MgTe with 48% ZnTe, doped with 10^17.65 cm⁻³ Li, grown at 600 °C with anion share 1 was studied in VASP (PBEsol with hybrid band edges), where its supersaturation of the dopant equals -0.362 eV.